{"compound": "LaTiPt₂Ga", "space_group": "I4̄m2", "method": "HSE06", "density of states N(E) averaged over approximately E_F ± 0.2 eV [states/eV per atom]": 0.660}
{"compound": "LiMn₂IO₆", "space_group": "R3", "method": "r²SCAN", "formation energy from the elements [eV/atom]": -1.43}
{"compound": "RbPbSbCl₆", "space_group": "P312", "method": "HSE06", "cell volume per atom [Å3/atom]": 36.7}
{"compound": "PdNiIn₂", "space_group": "Fm3̄m", "method": "PBEsol", "bulk modulus [GPa]": 138}
{"compound": "MgCdZnO₃", "space_group": "Cm", "method": "PBEsol", "remark": "without LO-TO splitting", "highest-frequency Γ mode without LO–TO splitting [1/cm]": 532}
{"compound": "V3Cr2W7", "space_group": "Immm", "method": "r2SCAN+SOC", "density of states N(E) averaged over approximately E_F ± 0.4 eV [states/eV per atom]": 0.490}
{"compound": "HfZr₂PtS₈", "space_group": "C2/m", "method": "PBEsol", "calculated E_g [eV]": 0.28}
{"compound": "Y₃Pd₂Al", "space_group": "P4/mmm", "method": "PBEsol+DMFT", "calculated E_g [eV]": 0.00}
{"compound": "Ti₃HfCN₃", "space_group": "P4mm", "method": "MS1", "cell volume per atom [Å3/atom]": 10.3}
{"compound": "barium gadolinium tantalum oxide (Ba₂GdTaO₆)", "space_group": "Fm3̄m", "method": "r²SCAN", "calculated E_g [eV]": 3.77}
{"compound": "Na₂LiTl₂Br₅", "space_group": "C2/m", "method": "r²SCAN", "static dielectric constant κ": 18.7}
{"compound": "LaTlOSe2", "space_group": "Aem2", "method": "optB86b-vdW", "remark": "doubtful: it includes the strain energy of another functional's geometry", "formation energy from the elements [eV/atom]": -1.71}